Crystal	Space group	Theory	Remark	Result	expt.
ThGeO4	I41/amd	r2SCAN	-	lattice thermal conductivity along a at 300 K by the Boltzmann equation in r2SCAN 10.69 W/(m K); lattice thermal conductivity along b at 300 K by the Boltzmann equation in r2SCAN 10.69 W/(m K); lattice thermal conductivity along c at 300 K by the Boltzmann equation in r2SCAN 12.26 W/(m K); free path beyond which half of the heat is carried at 300 K by the Boltzmann equation in r2SCAN 56.3 nm; mean lattice thermal conductivity with one isotope of each element at 300 K by the Boltzmann equation in r2SCAN 11.25 W/(m K); share of the heat-carrying phonons' scattering that is by four-phonon collisions at 300 K by the Boltzmann equation in r2SCAN 4.0 %	-
Al2Cu2SeS3	C2, No. 5	r2SCAN	-	lattice thermal conductivity along a at 300 K by the Boltzmann equation in r2SCAN 6.26 W/(m K); lattice thermal conductivity along b at 300 K by the Boltzmann equation in r2SCAN 5.47 W/(m K); lattice thermal conductivity along c at 300 K by the Boltzmann equation in r2SCAN 6.64 W/(m K); free path beyond which half of the heat is carried at 300 K by the Boltzmann equation in r2SCAN 197.8 nm; mean lattice thermal conductivity with one isotope of each element at 300 K by the Boltzmann equation in r2SCAN 6.19 W/(m K); share of the heat-carrying phonons' scattering that is by four-phonon collisions at 300 K by the Boltzmann equation in r2SCAN 11.4 %	-
Cu2Te	C2/m, No. 12	r2SCAN+rVV10	without scattering by electrons; metallic, and in good metals electrons carry most of the heat; the lattice part leaves out scattering by electrons, so may be too high	lattice thermal conductivity along a at 300 K by the Boltzmann equation in r2SCAN 2.13 W/(m K); lattice thermal conductivity along b at 300 K by the Boltzmann equation in r2SCAN 1.76 W/(m K); lattice thermal conductivity along c at 300 K by the Boltzmann equation in r2SCAN 0.80 W/(m K); mean lattice thermal conductivity with one isotope of each element at 300 K by the Boltzmann equation in r2SCAN 1.56 W/(m K); lattice thermal conductivity in its best direction at 300 K by the Boltzmann equation in r2SCAN 2.13 W/(m K)	Cu2Te (phase not stated): thermal conductivity = 4 W/(m K) (polycrystal, 300 K, total, spark plasma sintered, heavily p-type from probable Cu vacancies), thermal conductivity = 4 W/(m K) (polycrystal, 300 K, spark plasma sintered, heavily p-type from Cu vacancies, total conductivity)
CaZrGeO5	P-1	r2SCAN	-	lattice thermal conductivity along a at 300 K by the Boltzmann equation in r2SCAN 2.54 W/(m K); lattice thermal conductivity along b at 300 K by the Boltzmann equation in r2SCAN 2.91 W/(m K); lattice thermal conductivity along c at 300 K by the Boltzmann equation in r2SCAN 2.71 W/(m K); free path beyond which half of the heat is carried at 300 K by the Boltzmann equation in r2SCAN 5.9 nm; mean lattice thermal conductivity with one isotope of each element at 300 K by the Boltzmann equation in r2SCAN 2.79 W/(m K); share of the heat-carrying phonons' scattering that is by four-phonon collisions at 300 K by the Boltzmann equation in r2SCAN 13.0 %	-
ZnBa2As2	Ibam, No. 72	r2SCAN	-	lattice thermal conductivity along a at 300 K by the Boltzmann equation in r2SCAN 1.39 W/(m K); lattice thermal conductivity along b at 300 K by the Boltzmann equation in r2SCAN 1.15 W/(m K); lattice thermal conductivity along c at 300 K by the Boltzmann equation in r2SCAN 1.76 W/(m K); free path beyond which half of the heat is carried at 300 K by the Boltzmann equation in r2SCAN 21.6 nm; mean lattice thermal conductivity with one isotope of each element at 300 K by the Boltzmann equation in r2SCAN 1.44 W/(m K); share of the heat-carrying phonons' scattering that is by four-phonon collisions at 300 K by the Boltzmann equation in r2SCAN 6.0 %	-
Ba2NdAlO5	P21	r2SCAN	-	lattice thermal conductivity along a at 300 K by the Boltzmann equation in r2SCAN 0.96 W/(m K); lattice thermal conductivity along b at 300 K by the Boltzmann equation in r2SCAN 1.02 W/(m K); lattice thermal conductivity along c at 300 K by the Boltzmann equation in r2SCAN 0.89 W/(m K); free path beyond which half of the heat is carried at 300 K by the Boltzmann equation in r2SCAN 1.0 nm; mean lattice thermal conductivity with one isotope of each element at 300 K by the Boltzmann equation in r2SCAN 0.96 W/(m K); share of the heat-carrying phonons' scattering that is by four-phonon collisions at 300 K by the Boltzmann equation in r2SCAN 22.0 %	-
Zn3MgTe4	I-42m, No. 121	r2SCAN	-	lattice thermal conductivity along a at 300 K by the Boltzmann equation in r2SCAN 12.70 W/(m K); lattice thermal conductivity along b at 300 K by the Boltzmann equation in r2SCAN 12.70 W/(m K); lattice thermal conductivity along c at 300 K by the Boltzmann equation in r2SCAN 11.96 W/(m K); free path beyond which half of the heat is carried at 300 K by the Boltzmann equation in r2SCAN 403.8 nm; mean lattice thermal conductivity with one isotope of each element at 300 K by the Boltzmann equation in r2SCAN 12.81 W/(m K); share of the heat-carrying phonons' scattering that is by four-phonon collisions at 300 K by the Boltzmann equation in r2SCAN 19.1 %	-
GaBiTeO6	P312, No. 149	r2SCAN	-	lattice thermal conductivity along a at 300 K by the Boltzmann equation in r2SCAN 5.93 W/(m K); lattice thermal conductivity along b at 300 K by the Boltzmann equation in r2SCAN 5.93 W/(m K); lattice thermal conductivity along c at 300 K by the Boltzmann equation in r2SCAN 4.69 W/(m K); free path beyond which half of the heat is carried at 300 K by the Boltzmann equation in r2SCAN 21.9 nm; mean lattice thermal conductivity with one isotope of each element at 300 K by the Boltzmann equation in r2SCAN 5.54 W/(m K); share of the heat-carrying phonons' scattering that is by four-phonon collisions at 300 K by the Boltzmann equation in r2SCAN 8.3 %	-
CaB2C6	Fmm2	r2SCAN+rVV10	-	lattice thermal conductivity along a at 300 K by the Boltzmann equation in r2SCAN 79.88 W/(m K); lattice thermal conductivity along b at 300 K by the Boltzmann equation in r2SCAN 11.06 W/(m K); lattice thermal conductivity along c at 300 K by the Boltzmann equation in r2SCAN 68.82 W/(m K); free path beyond which half of the heat is carried at 300 K by the Boltzmann equation in r2SCAN 32.5 nm; mean lattice thermal conductivity with one isotope of each element at 300 K by the Boltzmann equation in r2SCAN 59.90 W/(m K); share of the heat-carrying phonons' scattering that is by four-phonon collisions at 300 K by the Boltzmann equation in r2SCAN 5.0 %	-
In2GeS	I-42d, No. 122	r2SCAN	-	lattice thermal conductivity along a at 300 K by the Boltzmann equation in r2SCAN 8.16 W/(m K); lattice thermal conductivity along b at 300 K by the Boltzmann equation in r2SCAN 8.16 W/(m K); lattice thermal conductivity along c at 300 K by the Boltzmann equation in r2SCAN 7.86 W/(m K); free path beyond which half of the heat is carried at 300 K by the Boltzmann equation in r2SCAN 121.1 nm; mean lattice thermal conductivity with one isotope of each element at 300 K by the Boltzmann equation in r2SCAN 8.16 W/(m K); share of the heat-carrying phonons' scattering that is by four-phonon collisions at 300 K by the Boltzmann equation in r2SCAN 19.7 %	-
Hf7Ca2O16	R-3, No. 148	r2SCAN	-	lattice thermal conductivity along a at 300 K by the Boltzmann equation in r2SCAN 4.74 W/(m K); lattice thermal conductivity along b at 300 K by the Boltzmann equation in r2SCAN 4.74 W/(m K); lattice thermal conductivity along c at 300 K by the Boltzmann equation in r2SCAN 4.77 W/(m K); free path beyond which half of the heat is carried at 300 K by the Boltzmann equation in r2SCAN 40.6 nm; mean lattice thermal conductivity with one isotope of each element at 300 K by the Boltzmann equation in r2SCAN 4.75 W/(m K); share of the heat-carrying phonons' scattering that is by four-phonon collisions at 300 K by the Boltzmann equation in r2SCAN 4.3 %	-
Mn2AlCr3S8	R-3m	r2SCAN	without scattering by spins	lattice thermal conductivity along a at 300 K by the Boltzmann equation in r2SCAN 16.96 W/(m K); lattice thermal conductivity along b at 300 K by the Boltzmann equation in r2SCAN 16.96 W/(m K); lattice thermal conductivity along c at 300 K by the Boltzmann equation in r2SCAN 15.43 W/(m K); mean lattice thermal conductivity with one isotope of each element at 300 K by the Boltzmann equation in r2SCAN 16.56 W/(m K); lattice thermal conductivity in its best direction at 300 K by the Boltzmann equation in r2SCAN 16.96 W/(m K)	-
Ca2Sr2Sb2O	I4/mmm, No. 139	r2SCAN+rVV10	-	lattice thermal conductivity along a at 300 K by the Boltzmann equation in r2SCAN 5.77 W/(m K); lattice thermal conductivity along b at 300 K by the Boltzmann equation in r2SCAN 5.77 W/(m K); lattice thermal conductivity along c at 300 K by the Boltzmann equation in r2SCAN 2.05 W/(m K); free path beyond which half of the heat is carried at 300 K by the Boltzmann equation in r2SCAN 27.4 nm; mean lattice thermal conductivity with one isotope of each element at 300 K by the Boltzmann equation in r2SCAN 4.57 W/(m K); share of the heat-carrying phonons' scattering that is by four-phonon collisions at 300 K by the Boltzmann equation in r2SCAN 16.3 %	-
Bi2GeO5	Cmc21	r2SCAN	-	lattice thermal conductivity along a at 300 K by the Boltzmann equation in r2SCAN 1.10 W/(m K); lattice thermal conductivity along b at 300 K by the Boltzmann equation in r2SCAN 1.48 W/(m K); lattice thermal conductivity along c at 300 K by the Boltzmann equation in r2SCAN 1.91 W/(m K); free path beyond which half of the heat is carried at 300 K by the Boltzmann equation in r2SCAN 6.5 nm; mean lattice thermal conductivity with one isotope of each element at 300 K by the Boltzmann equation in r2SCAN 1.50 W/(m K); share of the heat-carrying phonons' scattering that is by four-phonon collisions at 300 K by the Boltzmann equation in r2SCAN 18.5 %	-
AlZn2AgTe4	I-42m, No. 121	r2SCAN+rVV10	-	lattice thermal conductivity along a at 300 K by the Boltzmann equation in r2SCAN 4.67 W/(m K); lattice thermal conductivity along b at 300 K by the Boltzmann equation in r2SCAN 4.67 W/(m K); lattice thermal conductivity along c at 300 K by the Boltzmann equation in r2SCAN 4.08 W/(m K); free path beyond which half of the heat is carried at 300 K by the Boltzmann equation in r2SCAN 139.6 nm; mean lattice thermal conductivity with one isotope of each element at 300 K by the Boltzmann equation in r2SCAN 4.53 W/(m K); share of the heat-carrying phonons' scattering that is by four-phonon collisions at 300 K by the Boltzmann equation in r2SCAN 21.7 %	-
Be3ZnSe4	P-43m, No. 215	r2SCAN	-	lattice thermal conductivity along a at 300 K by the Boltzmann equation in r2SCAN 28.82 W/(m K); lattice thermal conductivity along b at 300 K by the Boltzmann equation in r2SCAN 28.82 W/(m K); lattice thermal conductivity along c at 300 K by the Boltzmann equation in r2SCAN 28.82 W/(m K); free path beyond which half of the heat is carried at 300 K by the Boltzmann equation in r2SCAN 167.4 nm; mean lattice thermal conductivity with one isotope of each element at 300 K by the Boltzmann equation in r2SCAN 33.09 W/(m K); share of the heat-carrying phonons' scattering that is by four-phonon collisions at 300 K by the Boltzmann equation in r2SCAN 6.0 %	-
Hf2(CN2)N2	P-3m1	r2SCAN	-	lattice thermal conductivity along a at 300 K by the Boltzmann equation in r2SCAN 3.79 W/(m K); lattice thermal conductivity along b at 300 K by the Boltzmann equation in r2SCAN 3.79 W/(m K); lattice thermal conductivity along c at 300 K by the Boltzmann equation in r2SCAN 3.21 W/(m K); free path beyond which half of the heat is carried at 300 K by the Boltzmann equation in r2SCAN 9.8 nm; mean lattice thermal conductivity with one isotope of each element at 300 K by the Boltzmann equation in r2SCAN 3.60 W/(m K); share of the heat-carrying phonons' scattering that is by four-phonon collisions at 300 K by the Boltzmann equation in r2SCAN 22.2 %	-
Cd3HgS4	P-43m, No. 215	r2SCAN+rVV10	-	lattice thermal conductivity along a at 300 K by the Boltzmann equation in r2SCAN 2.01 W/(m K); lattice thermal conductivity along b at 300 K by the Boltzmann equation in r2SCAN 2.01 W/(m K); lattice thermal conductivity along c at 300 K by the Boltzmann equation in r2SCAN 2.01 W/(m K); free path beyond which half of the heat is carried at 300 K by the Boltzmann equation in r2SCAN 11.2 nm; mean lattice thermal conductivity with one isotope of each element at 300 K by the Boltzmann equation in r2SCAN 2.04 W/(m K); share of the heat-carrying phonons' scattering that is by four-phonon collisions at 300 K by the Boltzmann equation in r2SCAN 41.5 %	-
ScBi3S6	R-3, No. 148	r2SCAN+rVV10	-	lattice thermal conductivity along a at 300 K by the Boltzmann equation in r2SCAN 1.42 W/(m K); lattice thermal conductivity along b at 300 K by the Boltzmann equation in r2SCAN 1.42 W/(m K); lattice thermal conductivity along c at 300 K by the Boltzmann equation in r2SCAN 1.25 W/(m K); free path beyond which half of the heat is carried at 300 K by the Boltzmann equation in r2SCAN 45.2 nm; mean lattice thermal conductivity with one isotope of each element at 300 K by the Boltzmann equation in r2SCAN 1.36 W/(m K); share of the heat-carrying phonons' scattering that is by four-phonon collisions at 300 K by the Boltzmann equation in r2SCAN 10.0 %	-
FeMgO4	Cmcm, No. 63	r2SCAN	without scattering by spins	lattice thermal conductivity along a at 300 K by the Boltzmann equation in r2SCAN 12.16 W/(m K); lattice thermal conductivity along b at 300 K by the Boltzmann equation in r2SCAN 7.16 W/(m K); lattice thermal conductivity along c at 300 K by the Boltzmann equation in r2SCAN 7.55 W/(m K); mean lattice thermal conductivity with one isotope of each element at 300 K by the Boltzmann equation in r2SCAN 9.02 W/(m K); lattice thermal conductivity in its best direction at 300 K by the Boltzmann equation in r2SCAN 12.16 W/(m K)	-
MgBeTe2	I-42d	r2SCAN	-	lattice thermal conductivity along a at 300 K by the Boltzmann equation in r2SCAN 16.73 W/(m K); lattice thermal conductivity along b at 300 K by the Boltzmann equation in r2SCAN 16.73 W/(m K); lattice thermal conductivity along c at 300 K by the Boltzmann equation in r2SCAN 14.61 W/(m K); free path beyond which half of the heat is carried at 300 K by the Boltzmann equation in r2SCAN 98.8 nm; mean lattice thermal conductivity with one isotope of each element at 300 K by the Boltzmann equation in r2SCAN 18.49 W/(m K); share of the heat-carrying phonons' scattering that is by four-phonon collisions at 300 K by the Boltzmann equation in r2SCAN 13.5 %	-
ZnSb2O6	P4_2/mnm, No. 136	r2SCAN	-	lattice thermal conductivity along a at 300 K by the Boltzmann equation in r2SCAN 19.05 W/(m K); lattice thermal conductivity along b at 300 K by the Boltzmann equation in r2SCAN 19.05 W/(m K); lattice thermal conductivity along c at 300 K by the Boltzmann equation in r2SCAN 20.03 W/(m K); free path beyond which half of the heat is carried at 300 K by the Boltzmann equation in r2SCAN 70.8 nm; mean lattice thermal conductivity with one isotope of each element at 300 K by the Boltzmann equation in r2SCAN 19.82 W/(m K); share of the heat-carrying phonons' scattering that is by four-phonon collisions at 300 K by the Boltzmann equation in r2SCAN 5.6 %	-
La2C2Se	C2/c	r2SCAN	without scattering by electrons; metallic, and in good metals electrons carry most of the heat; the lattice part leaves out scattering by electrons, so may be too high	lattice thermal conductivity along a at 300 K by the Boltzmann equation in r2SCAN 3.76 W/(m K); lattice thermal conductivity along b at 300 K by the Boltzmann equation in r2SCAN 3.10 W/(m K); lattice thermal conductivity along c at 300 K by the Boltzmann equation in r2SCAN 3.48 W/(m K); mean lattice thermal conductivity with one isotope of each element at 300 K by the Boltzmann equation in r2SCAN 3.49 W/(m K); lattice thermal conductivity in its best direction at 300 K by the Boltzmann equation in r2SCAN 3.76 W/(m K)	-
HfZrS6	Pm	r2SCAN+D4	-	lattice thermal conductivity along a at 300 K by the Boltzmann equation in r2SCAN 10.17 W/(m K); lattice thermal conductivity along b at 300 K by the Boltzmann equation in r2SCAN 21.92 W/(m K); lattice thermal conductivity along c at 300 K by the Boltzmann equation in r2SCAN 1.47 W/(m K); share of the heat-carrying phonons' scattering that is by four-phonon collisions at 300 K by the Boltzmann equation in r2SCAN 9.6 %; free path beyond which half of the heat is carried at 300 K by the Boltzmann equation in r2SCAN 78.1 nm; mean lattice thermal conductivity with one isotope of each element at 300 K by the Boltzmann equation in r2SCAN 11.26 W/(m K)	-
CaO3	Aea2, No. 41	r2SCAN	-	lattice thermal conductivity along a at 300 K by the Boltzmann equation in r2SCAN 3.04 W/(m K); lattice thermal conductivity along b at 300 K by the Boltzmann equation in r2SCAN 3.15 W/(m K); lattice thermal conductivity along c at 300 K by the Boltzmann equation in r2SCAN 2.80 W/(m K); free path beyond which half of the heat is carried at 300 K by the Boltzmann equation in r2SCAN 6.6 nm; mean lattice thermal conductivity with one isotope of each element at 300 K by the Boltzmann equation in r2SCAN 3.01 W/(m K); share of the heat-carrying phonons' scattering that is by four-phonon collisions at 300 K by the Boltzmann equation in r2SCAN 38.2 %	-
Nd2GeI2	P-3m1, No. 164	r2SCAN+rVV10	-	lattice thermal conductivity along a at 300 K by the Boltzmann equation in r2SCAN 6.73 W/(m K); lattice thermal conductivity along b at 300 K by the Boltzmann equation in r2SCAN 6.73 W/(m K); lattice thermal conductivity along c at 300 K by the Boltzmann equation in r2SCAN 0.88 W/(m K); free path beyond which half of the heat is carried at 300 K by the Boltzmann equation in r2SCAN 39.2 nm; mean lattice thermal conductivity with one isotope of each element at 300 K by the Boltzmann equation in r2SCAN 4.85 W/(m K); share of the heat-carrying phonons' scattering that is by four-phonon collisions at 300 K by the Boltzmann equation in r2SCAN 9.9 %	-
PtHf6C4	Cmcm, No. 63	r2SCAN	without scattering by electrons; metallic, and in good metals electrons carry most of the heat; the lattice part leaves out scattering by electrons, so may be too high	lattice thermal conductivity along a at 300 K by the Boltzmann equation in r2SCAN 20.44 W/(m K); lattice thermal conductivity along b at 300 K by the Boltzmann equation in r2SCAN 12.73 W/(m K); lattice thermal conductivity along c at 300 K by the Boltzmann equation in r2SCAN 8.40 W/(m K); mean lattice thermal conductivity with one isotope of each element at 300 K by the Boltzmann equation in r2SCAN 14.58 W/(m K); lattice thermal conductivity in its best direction at 300 K by the Boltzmann equation in r2SCAN 20.44 W/(m K)	-
OsSb4	C2/m, No. 12	r2SCAN	-	lattice thermal conductivity along a at 300 K by the Boltzmann equation in r2SCAN 15.05 W/(m K); lattice thermal conductivity along b at 300 K by the Boltzmann equation in r2SCAN 19.05 W/(m K); lattice thermal conductivity along c at 300 K by the Boltzmann equation in r2SCAN 12.37 W/(m K); free path beyond which half of the heat is carried at 300 K by the Boltzmann equation in r2SCAN 94.8 nm; mean lattice thermal conductivity with one isotope of each element at 300 K by the Boltzmann equation in r2SCAN 15.89 W/(m K); share of the heat-carrying phonons' scattering that is by four-phonon collisions at 300 K by the Boltzmann equation in r2SCAN 4.2 %	-
ZnBa2O3	C2/c, No. 15	r2SCAN	-	lattice thermal conductivity along a at 300 K by the Boltzmann equation in r2SCAN 1.82 W/(m K); lattice thermal conductivity along b at 300 K by the Boltzmann equation in r2SCAN 1.85 W/(m K); lattice thermal conductivity along c at 300 K by the Boltzmann equation in r2SCAN 2.17 W/(m K); free path beyond which half of the heat is carried at 300 K by the Boltzmann equation in r2SCAN 31.2 nm; mean lattice thermal conductivity with one isotope of each element at 300 K by the Boltzmann equation in r2SCAN 1.95 W/(m K); share of the heat-carrying phonons' scattering that is by four-phonon collisions at 300 K by the Boltzmann equation in r2SCAN 8.4 %	-
Hg2Sn2Sb3P	C2	r2SCAN+rVV10	without scattering by electrons; metallic, and in good metals electrons carry most of the heat; the lattice part leaves out scattering by electrons, so may be too high	lattice thermal conductivity along a at 300 K by the Boltzmann equation in r2SCAN 0.71 W/(m K); lattice thermal conductivity along b at 300 K by the Boltzmann equation in r2SCAN 0.75 W/(m K); lattice thermal conductivity along c at 300 K by the Boltzmann equation in r2SCAN 0.74 W/(m K); mean lattice thermal conductivity with one isotope of each element at 300 K by the Boltzmann equation in r2SCAN 0.72 W/(m K); lattice thermal conductivity in its best direction at 300 K by the Boltzmann equation in r2SCAN 0.76 W/(m K)	-
Sc2SO6	P212121	r2SCAN	-	lattice thermal conductivity along a at 300 K by the Boltzmann equation in r2SCAN 5.51 W/(m K); lattice thermal conductivity along b at 300 K by the Boltzmann equation in r2SCAN 4.95 W/(m K); lattice thermal conductivity along c at 300 K by the Boltzmann equation in r2SCAN 5.38 W/(m K); free path beyond which half of the heat is carried at 300 K by the Boltzmann equation in r2SCAN 30.0 nm; mean lattice thermal conductivity with one isotope of each element at 300 K by the Boltzmann equation in r2SCAN 5.29 W/(m K); share of the heat-carrying phonons' scattering that is by four-phonon collisions at 300 K by the Boltzmann equation in r2SCAN 3.1 %	-
NiPbF6	R-3, No. 148	r2SCAN	without scattering by spins	lattice thermal conductivity along a at 300 K by the Boltzmann equation in r2SCAN 4.62 W/(m K); lattice thermal conductivity along b at 300 K by the Boltzmann equation in r2SCAN 4.62 W/(m K); lattice thermal conductivity along c at 300 K by the Boltzmann equation in r2SCAN 6.72 W/(m K); mean lattice thermal conductivity with one isotope of each element at 300 K by the Boltzmann equation in r2SCAN 5.32 W/(m K); lattice thermal conductivity in its best direction at 300 K by the Boltzmann equation in r2SCAN 6.72 W/(m K)	-